First-principles data

crystal, symmetry, theory, result
CrTiGeO6, P42nm, r²SCAN+U, net spin moment 0.0 μB/atom
CuYRbBr5, "C2/c, No. 15", r²SCAN+rVV10, formation energy from the elements -1.6 eV atom⁻¹
SnY2Se4, "C2/m, No. 12", r²SCAN+rVV10, rigidity modulus 22.6 GPa; Young's modulus 58.2 GPa; transverse contraction ratio 0.29; density 4.97 g/cc; bulk modulus (K) 45.1 GPa; universal anisotropy index A^U 0.20
Sc6Mg5Al, Cmmm, r2SCAN meta-GGA, average Bader volume of Sc 16.9 Å3; average Bader volume of Mg 24.2 Å3; average Bader volume of Al 44.1 Å3
In2Ag2Mg2Ba, "R-3m, No. 166", r2SCAN meta-GGA, Mg–Ag nearest-neighbor distance 2.83 Å; Ag–In nearest-neighbor distance 2.86 Å; Ba–In nearest-neighbor distance 3.62 Å
CaPt4Sn2, P42/mnm, r2SCAN meta-GGA, average Bader volume of Ca 14.0 Å3; average Bader volume of Pt 21.5 Å3; average Bader volume of Sn 18.1 Å3
BiInCu, "F-43m, No. 216", r2SCAN meta-GGA, stiffness coefficient c11 99.4 GPa; stiffness coefficient c12 48.4 GPa; stiffness coefficient c44 1.8 GPa
ZnCdMg6O8, "P4/mmm, No. 123", HSE06 hybrid DFT, calculated band gap including spin-orbit coupling 2.95 eV